Simulation summary

1. ordered Mg<sub>0.25</sub>Cd<sub>0.25</sub>Zn<sub>0.5</sub>Te<sub>0.25</sub>S<sub>0.75</sub> [Cm]: r2SCAN volume per atom 24 Å³/atom
2. PbSn<sub>3</sub>Co<sub>2</sub> [Fmm2]: LDA volume per atom 18 Å³/atom
3. BiSbO<sub>3</sub> [Pna2<sub>1</sub>]: r2SCAN lattice parameter a 5.542 Å, b lattice parameter 12.66 Å, c-axis lattice parameter 5.056 Å, calculated density 7.093 g/cm3, mean nearest-neighbour (NN) spacing 2.017 Å, mean Bi–neighbor distance (5 nearest neighbors) 2.294 Å
4. Sr<sub>2</sub>SiO<sub>4</sub> [I4/mmm]: r2SCAN theoretical band gap E<sub>g</sub> 4.7 eV
5. ZrVRu2 [P4/mmm]: WC N(E) within ~0.2 eV of E<sub>F</sub> 1.218 states/eV per atom, mean Fermi velocity ⟨v<sub>F</sub>⟩ 2.296 10⁵ m/s
6. CdLi<sub>2</sub>GeSe<sub>2</sub>Te<sub>2</sub> [Fmm2]: r2SCAN+rVV10 (remark: doubtful: it includes the strain energy of another functional's geometry) formation energy -0.7 eV per atom
7. Cd4MgSe2Te3 [Imm2]: PET-OMat-S (machine-learned potential) volume per atom 33 Å³/atom
8. ordered FrLiHgTe<sub>0.5</sub>Se<sub>1.5</sub> [C2]: r2SCAN (remark: doubtful) mean clamped-ion dielectric constant 6.050, direction-averaged n(0) 2.460